[PET-OMAD-S (machine-learned potential)] ordered SrZn1.5Cd0.5GeSi (space group C2) (remark: doubtful: the cell and its end members may not have kept one structure): energy relative to the composition-weighted average of SrZn2GeSi and SrCd2GeSi in their I4mm forms = 10.96 meV/atom
[DFT-PBEsol] AuInPd (space group R-3m) (remark: doubtful: the cell is unstable against strain in DFT): elastic tensor component C11 = 102.4 GPa, elastic tensor component C12 = 163.6 GPa, elastic tensor component C13 = 97.52 GPa, elastic tensor component C33 = 157.6 GPa, elastic tensor component C44 = -34.56 GPa
[DFT-HSE06] MgLa2ZrO6 (space group R-3): lowest zone-center optical phonon frequency (negative if imaginary) = -46.06 cm-1
[DFT-r2SCAN] ordered W0.5Mo0.5Pt (space group P4/mmm): elastic tensor component C13 = 212.6 GPa, elastic tensor component C33 = 488.6 GPa, elastic tensor component C44 = 192.2 GPa, Poisson's ratio ν_H in the Hill approximation = 0.285, longitudinal wave speed c_L in a polycrystal = 5.287 km/s, aggregate shear-wave velocity V_S = 2.897 km/s